scalar-relativistic LDA gives an isolated pair of neutral Be and Ta atoms (lowest electronic state found, relative to the separate atoms) (remark: not checked against measurements; lacks spin-orbit coupling, which matters here) a pair potential V(r) at r = 2.2 Å of -1.756 eV.
transition-state theory on rev-vdW-DF2//r2SCAN+rVV10 (no better than guessing on published processes) gives the initial uptake of MoOCl4 with no inhibitor on bare Mo(110) versus amorphous Al2O3 with 7.2 F per nm² (precursor supplied at 10 Pa) (remark: this method missed its lab check on sticking probabilities; first steps on ideal surfaces, not a film's selectivity; one patch of a glass that a learned potential made; the limits are for a further step that takes 1 s or no time; the slab has a lower form; this approach missed its lab check on selectivity; uptake on Mo(110) may be too high) a lower limit of log10 of the uptake rate on Mo(110) over that on fluorinated Al2O3 (250 °C) of 2.1, a lower limit of log10 of the uptake rate on Mo(110) over that on fluorinated Al2O3 (400 °C) of 2.8, a lower limit of log10 of the uptake rate on Mo(110) over that on fluorinated Al2O3 (550 °C) of 3.2, a upper limit of log10 of the uptake rate on Mo(110) over that on fluorinated Al2O3 (250 °C) of 11.0, a upper limit of log10 of the uptake rate on Mo(110) over that on fluorinated Al2O3 (400 °C) of 12.7 and a upper limit of log10 of the uptake rate on Mo(110) over that on fluorinated Al2O3 (550 °C) of 13.7.
ωB97X-D3(BJ) gives the gas-phase reaction Ru(EtCp)2 + Si(NH2)4 → Ru(NHSi(NH2)3)(EtCp) + EtCpH (second reactant: a molecular model of an amino group; surface modeled: silicon nitride; EtCpH: 1-ethylcyclopentadiene) a r(H–C) for the bond formed in the second product of 1.11 Å and a BO_Mayer(H–C) of the new bond in product 2 of 0.92.
transition-state theory on RPBE with r2SCAN+rVV10's prefactor predicts that an isolated Cu adatom on W(110) with 25% Si in the top layer (remark: not checked against measurements; the added element's arrangement is assumed) has a single-path hopping rate in the most favourable direction at 25 °C of 310000 s⁻¹, a single-path hopping rate in the most favourable direction at 100 °C of 7.4e+06 s⁻¹, a single-path hopping rate in the most favourable direction at 250 °C of 2.7e+08 s⁻¹ and a single-path hopping rate in the most favourable direction at 400 °C of 2e+09 s⁻¹.
ωB97X-D3(BJ) gives gaseous GeMe3(SiH3) (name: trimethyl(silyl)germane) an E_ZPE of 3.687 eV.
RPBE ΔSCF on r2SCAN+rVV10 geometries gives a surface Al atom (bonded to 6 Ni and 3 Al, and to Cl and Mo of the adsorbate; 0.1 Å above the adsorbate-free surface's top heavy atom) beside reacted MoOCl4 (split into Cl3MoO (on Al and Ni) and Cl (on Al and Ni)) on bare NiAl (110) substrate (adsorbate coverage of 1.08 per nm²) (remark: its lab check passed, but had no case like this; its calibration, in a metal, may not carry over; other products may be lower) an Al 2p3/2 core-level binding energy relative to EF (calibrated against one experimental peak) of 72.95 eV.
ωB97M-V//ωB97X-D3(BJ) predicts that the gas-phase dissociation Ti(NH2)4⁻ → Ti(NH2)3 + NH2⁻ (remark: not checked against measurements) has a D(0 K) of 3.15 eV.
r2SCAN predicts that an O atom (bonded to 1 Ga and 3 Zn; 2.93 Å from the defect) at interstitial H (charge -1; as H on metal; nearest metals Zn at 1.7 Å, Zn at 1.9 Å, Zn at 2.3 Å, Zn at 2.8 Å and Zn at 3.0 Å) in a-Ga-Zn-O (cation ratio Ga:Zn = 1:1) (remark: such values missed their lab check; a learned potential made the glass; usually not the lowest form at this charge; includes a lasting rearrangement of the glass) has an electric quadrupole coupling constant C_Q of the O-17 nucleus of 2.34 MHz and an electric-field-gradient (EFG) asymmetry η of 0.49.
B2GP-PLYP-D3(BJ)//ωB97X-D3(BJ) gives the gas-phase dissociative electron attachment e⁻ + SiHEt3 → SiHEt2⁻ + C2H5 (remark: not checked against measurements) a reaction threshold energy from thermochemistry at 0 K of 2.69 eV.
r2SCAN predicts that an In atom (with a share of the trapped electrons; neighbours O at 2.09, 2.10 and 2.17 Å; nearest metal In at 3.01 Å; 1.44 Å from the defect) at an O vacancy (charge 0; the missing O was bonded to 3 In; nearest metals In at 1.4 Å, In at 2.1 Å, In at 2.2 Å, In at 3.2 Å and In at 3.6 Å) in amorphous indium gallium zinc oxide with an atomic ratio of In:Ga:Zn = 10:1:1 (remark: such values missed their lab check, which had only other elements; a learned potential made the glass) has a ¹¹⁵In quadrupole coupling C_Q (eQV_zz/h) of -212 MHz and an electric-field-gradient (EFG) asymmetry η of 0.20.
rev-vdW-DF2 gives the band of the wag of SiH2 bonded to Ge and Si (one mode per cell) at the reacting site after the step Si2H6(g) → Si2H5* + H* (at neighbouring atoms of two dimers in one row (bare Si and bare Ge)) on adsorbate-free Si(001)-(2x1) (2.4 nm² supercell) (remark: the product may have lower forms) a harmonic frequency of 648 1/cm.
CCSD(T)//ωB97X-D3(BJ) predicts that the gas-phase electron–RuH2(CO)2 collision process yielding the RuH(CO)2⁺ fragment ion, a neutral H atom and 2 free electrons (remark: not checked against measurements) has a reaction threshold energy from thermochemistry at 0 K of 10.35 eV.
r2SCAN+rVV10 on rescaled r2SCAN geometries predicts that O bound to a monovacancy in Pd in Fm-3m (equilibrated vacancies, P_O2 = 1 bar, provided no compound phase forms) (remark: not checked against measurements; run without spin, though r2SCAN would give the crystal moments) has a log10 of the equilibrium concentration of dissolved O in atoms per host atom at 100 °C of -17.2, a log10 of the equilibrium concentration of dissolved O in atoms per host atom at 400 °C of -11.2 and a log10 of the equilibrium concentration of dissolved O in atoms per host atom at 800 °C of -8.3.
ωB97X-D3(BJ) gives the reaction ScCl3(g) + SiH4(g) → Sc(SiH3)Cl2(g) + HCl(g) a distance between the Sc and Cl atoms of the reacting bond in the first reactant of 2.27 Å, a Mayer bond index for the Sc-Cl bond that reacts in the first reactant of 1.09, a net charge on the Sc atom in reactant 1 by Hirshfeld partitioning of 0.70 e, a length of the reacting H–Si bond in the second reactant of 1.48 Å and a H–Si Mayer bond order in the second reactant (reacting bond) of 0.96.
a collision-limit estimate on PBE0-D3(BJ) gives the gas-phase reaction SnCl3(NiPr2) → SnCl3 + NiPr2 (remark: not checked against measurements) a log10(k∞,max/s⁻¹) at 200 °C of -5.4, a log10(k∞,max/s⁻¹) at 300 °C of -1.0 and a log10(k∞,max/s⁻¹) at 400 °C of 2.2.
DD-PBE0 on HSE06 geometries predicts that a pair made of a hydrogen interstitial defect and a vacancy on the carbon sublattice (H_i–V_C) in 4H-SiC (4H polytype, charge 0, spin 1/2, on the quasi-cubic site of C, about Cs symmetry, nucleus: Si with 1 H at 1.56 Å and 3 C at 1.86 to 1.88 Å, 3.26 Å from the atom with the most spin) (remark: the isotropic part lacks core polarization) has an A_iso(²⁹Si) of -151 MHz and a ²⁹Si anisotropic HFCC A_aniso (A∥ = A_iso + 2A_aniso) of -21.8 MHz.
r2SCAN-D4/SMD//B3LYP-D4 predicts that Y-O bond breaking by HCl(aq) in Y2O3 modeled as an Y(OH)F(H2O)-OY(OH)2(H2O) cluster (via initial addition of the incoming ligand to the metal, 1 M etchant as a preformed complex, 3 added explicit waters) (remark: this method missed its lab check; includes the metal's uptake of water; the metal may hold too few waters; forms with a further bridge, which can be much lower, were left out) has a ΔGRC relative to isolated reactants (T = 25 °C) of -114.5 kJ/mol, a G_rel of the 1st TS (forming Y–Cl bond, 25 °C, zero at separated reactants) of -97.5 kJ/mol, a G(intermediate) − G(separated reactants) at 25 °C (bond intact, new non-aqua ligand on the metal) of -130.9 kJ/mol, a ΔG(isolated reactants → transition state 2) for cleavage of the Y–O bond at 25 °C of -89.2 kJ/mol and a G_rel of the product complex (25 °C, reference: infinitely separated reactants) of -95.6 kJ/mol.
HSE06 predicts that an adatom of N on free-standing monolayer 2H-MoS2 (remark: the same atoms are lower as another defect; such values missed their lab check) has a (+/0) charge transition level above the VBM of 0.38 eV, a donor ionization energy (+/0) of 1.84 eV, a (+1/0) transition level referenced to vacuum of -6.00 eV, an acceptor ionization energy (0/−) of 1.56 eV, a (0/−) charge transition level below the CBM of 0.66 eV and a (0/-1) transition level referenced to vacuum of -4.81 eV.
PBEsol gives FeB-type ZrSi (r2SCAN-relaxed structure, b < c < a) a G/A (ballistic) across (111) of 0.251 ×10¹⁵ S/m².
r2SCAN+rVV10 gives the reaction Si2H6(g) → SiH3* + SiH3* (dissociative adsorption; SiH3 goes to the Sb atom and SiH3 to the Si atom) at the two atoms of one dimer (bare Si and bare Sb) on otherwise H-covered Si(001)-2×1 (2.36 nm² cell) (remark: this method missed its lab check on barriers; other bonds change too; the surface rearranged as it relaxed) an energy barrier measured from the start of the path of 0.74 eV, a TS energy vs. separated reactants of 0.48 eV, a backward reaction barrier of 0.87 eV and an overall barrier height, largest energy difference between any state and a later, higher one of 0.74 eV.
CCSD(T)//ωB97X-D3(BJ) predicts that gaseous IrMeCl (name: chloro(methyl)iridium) (remark: not checked against measurements; a ground state's spin is unsure; not a one-electron transition, so may not be a spectrum's first strong band) has a vertical IP of 8.79 eV.
optB88-vdW//rev-vdW-DF2 gives the reaction Rh(C2H4)2(acac)(g) → Rh(s) + 2 C2H4(g) + 3/2 C2H2(g) + 2 CO(g) + 2 H2(g) (acac: acetylacetonate) (remark: this method missed its lab check, putting depositions too far uphill) a ZPE-uncorrected reaction energy (electronic energies only) of 6.70 eV, a Gibbs free energy change at 200 °C for gaseous reactants and products each at 1 bar of 1.27 eV, a Gibbs free energy change at 300 °C for gaseous reactants and products each at 1 bar of 0.31 eV and a Gibbs free energy change at 400 °C for gaseous reactants and products each at 1 bar of -0.65 eV.
r2SCAN gives a tantalum interstitial defect (Ta_i) in ferroelectric LiNbO3 (remark: the spin is unsure; a lower state may be missing) an unpaired-electron count n_unp at a net charge of +4 of 1 and an unpaired-electron count n_unp at a net charge of +3 of 0.0.
r2SCAN+rVV10 gives Ta(OMe)5 adsorbed on α-cristobalite SiO2(101) with 4.9 single silanols per nm² (coverage 0.61 per nm², intact) (remark: this method missed its lab check; counts from the monomer, though the vapour can be largely dimers) an adsorption energy (negative if bound) of -1.42 eV.
LAK on r2SCAN geometries predicts that an O atom (bonded to 3 Ga; 2.94 Å from the defect) at an O vacancy holding two H (charge +2; as one H on metal and a hydroxyl; the missing O was bonded to 3 Ga; nearest metals Ga at 1.8 Å, Ga at 1.9 Å, Ga at 2.2 Å, Ga at 2.8 Å and Ga at 2.9 Å) in amorphous Ga2O3 (remark: such values missed their lab check; a learned potential made the glass) has an electric quadrupole coupling constant C_Q of the O-17 nucleus of 5.92 MHz.
r2SCAN with HSE06 band edges gives Be on Ta's site in B-Ta2O5 in C2/c (remark: the host's gap is unsure; the carriers probably lie mostly on the host's atoms) a (3+/2+) charge transition level above the VBM of 0.80 eV and a (3+/2+) charge transition level below the CBM of 3.94 eV.
HSE06 gives a hydrogen interstitial defect (H_i) in zircon-type HfSiO4 (global-minimum configuration found for each charge state) (remark: not checked against measurements) a Fermi level above EV at which the stable charge state changes between +1 and -1, for a hydrostatic volume change of -1.5% of 4.774 eV, a Fermi level above EV at which the stable charge state changes between +1 and -1, for a hydrostatic volume change of +1.5% of 4.753 eV, a CTL (+1/-1) referenced to the valence band edge, -2% in-plane biaxial strain on (001) of 4.705 eV, a CTL (+1/-1) referenced to the valence band edge, +2% in-plane biaxial strain on (001) of 4.809 eV, a defect level E(+1/-1) − Ev in the most stable orientation, uniaxially stressed along [100] to -1% strain of 4.755 eV and a defect level E(+1/-1) − Ev in the most stable orientation, uniaxially stressed along [100] to +1% strain of 4.782 eV.
HSE06 on r2SCAN geometries gives an O atom (bonded to 1 In, 1 Ga and 1 Zn; 2.97 Å from the defect) at an O vacancy holding one H (charge +1; as H on metal; the missing O was bonded to 1 In, 1 Ga and 1 Zn; nearest metals Ga at 1.9 Å, Zn at 2.3 Å, In at 2.6 Å, Zn at 3.0 Å and In at 3.5 Å) in amorphous indium gallium zinc oxide with an atomic ratio of In:Ga:Zn = 4:2:3 (remark: such values missed their lab check; a learned potential made the glass) an electric quadrupole coupling constant C_Q of the O-17 nucleus of -3.52 MHz.
ωB97M(2)//PBE0-D3(BJ) gives the gas-phase reaction AlH2(iPr-amd) → AlH2(CH3CH(CH3)NC(CH3)NCHCH3) + CH3 (iPr-amd: N,N'-diisopropylacetamidinate) (remark: not checked against measurements; a structure keeps a stray imaginary mode) an enthalpy of reaction at 298 K of 333.4 kJ/mol.
RPBE//rev-vdW-DF2 predicts that the N2 adsorbate on Ir(111) (remark: the same calculation in rev-vdW-DF2 missed its lab check) has an adsorption energy E_ads (negative = bound) of -0.18 eV and a formation energy referenced to gas-phase NH3 and H2 of 1.43 eV.
scalar-relativistic CCSD(T) predicts that an isolated neutral F–Mo atom pair (head-on approach along the lowest potential curve found, at the stated c.m. energy) (remark: not checked against measurements) has a r_min(E = 1 eV) of 1.439 Å, a r_min(E = 3 eV) of 1.387 Å, a r_min(E = 10 eV) of 1.255 Å, a r_min(E = 30 eV) of 1.078 Å, a r_min(E = 100 eV) of 0.851 Å and a r_min(E = 300 eV) of 0.658 Å.
r2SCAN predicts that the B_i-C_i defect pair in Cu in Fm-3m (pair at 1.56 Å in a cell of 108 lattice sites, bridged by 2 host atoms, 6 Cu in the first shell of B, 6 in that of C) (remark: not checked against measurements; the lone B has another site of nearly the same energy) has a pair binding energy (positive when binding is favorable) of 0.306 eV.